transition-state theory on rev-vdW-DF2//r2SCAN+rVV10 (no better than guessing on published processes) gives the initial uptake of Mo(CO)6 after the inhibitor benzenethiol (100 Pa; a layer with a one-molecule gap in each cell wherever it stays) on clean Mo(110) vs. amorphous SiO2 with 4.1 OH/nm² (precursor at 10 Pa) (remark: this method missed its lab check on sticking probabilities; first steps on ideal surfaces, not a film's selectivity; one patch of a glass that a learned potential made; the slab has a lower form; this approach missed its lab check on selectivity; uptake on Mo(110) may be too high) an orders of magnitude by which uptake on Mo(110) is faster than on SiO2 at 150 °C of 11.6, an orders of magnitude by which uptake on Mo(110) is faster than on SiO2 at 250 °C of 10.3 and an orders of magnitude by which uptake on Mo(110) is faster than on SiO2 at 350 °C of 9.3.